DFT results

According to LDA, Cl on the Se site (Cl(Se)) (site 1 of 3) in CdHg4Se3Te2 (space group C2, no. 5) (1 in every 9 substituted) (remark: doubtful: it includes the strain energy of another functional's geometry) has a substitution energy E_sub of -0.10 eV.
At the PBEsol level, Sn on the Si site (Sn(Si)) in HfWSi (space group Pnma, no. 62) (1 in every 8 substituted) shows a substitution energy E_sub of 2.23 eV.
According to HSE06, Pb on the In site (Pb(In)) in LiZrPdIn (space group F-43m, no. 216) (1 in every 8 substituted) (remark: doubtful: it includes the strain energy of another functional's geometry) has a substitution energy E_sub of 0.81 eV.
According to r2SCAN+SOC, Si substituting for P in AgIn3P2Se2 (space group P-4m2) (1 in 8) (remark: doubtful: it includes the strain energy of another functional's geometry) has a substitution energy E_sub of 1.65 eV.
According to HSE06, Hg on the In site (Hg(In)) in CoPdAu2In (space group P3m1, no. 156) (1 in every 6 substituted) has a substitution energy E_sub of 0.77 eV.
According to r2SCAN+rVV10, Se substituting for P (site 1 of 3) in In6N2P3As (space group P3m1) (1 in 9) has a substitution energy E_sub of -0.61 eV.
At the LDA level, Mn substituting for Ag in Na2AgSbCl6 (space group R3) (1 in 4) (remark: doubtful: it includes the strain energy of another functional's geometry) shows a substitution energy E_sub of 0.20 eV.
At the r2SCAN+D3(BJ) level, S on the Se site (S(Se)) (site 2 of 4) in NbMo3Se8 (space group P-6m2, no. 187) (1 in every 24 substituted) shows a substitution energy E_sub of -0.38 eV.
At the MS0 level, Cd substituting for Zn in Ag2ZnSiO4 (space group Pc) (1 in 4) (remark: doubtful: it includes the strain energy of another functional's geometry) shows a substitution energy E_sub of 0.99 eV.
At the MACE-MPA-0 (machine-learned potential) level, Be substituting for In (site 2 of 2) in bixbyite In2O3 (space group Ia-3) (1 in 16) shows a substitution energy E_sub of 0.34 eV.
According to PET-OMat-S (machine-learned potential), Ti on the Sc site (Ti(Sc)) (site 2 of 3) in ordered Sc0.75In0.25N (space group Pmmn, no. 59) (1 in every 12 substituted) has a substitution energy E_sub of 0.76 eV.
According to HSE06, Sr on the Mo site (Sr(Mo)) in MoAl5 (space group C2/c, no. 15) (1 in every 6 substituted) has a substitution energy E_sub of 4.51 eV.
According to PET-OMat-S (machine-learned potential), Sb substituting for Bi in Ti6ZnBi (space group P-6m2) (1 in 6) has a substitution energy E_sub of -1.26 eV.
At the r²SCAN level, Au on the Co site (Au(Co)) (13-fold site) in ScTi2Co3 (space group P4/mmm, no. 123) (1 in every 12 substituted) shows a substitution energy E_sub of 0.12 eV.
At the HSE06 level, Sr on the La site (Sr(La)) in LaPdGa5 (space group P4/mmm, no. 123) (1 in every 4 substituted) shows a substitution energy E_sub of 1.35 eV.
According to r2SCAN+SOC, Zn substituting for Si in YCuSi (space group P63/mmc) (1 in 8) (remark: doubtful: it includes the strain energy of another functional's geometry) has a substitution energy E_sub of 1.44 eV.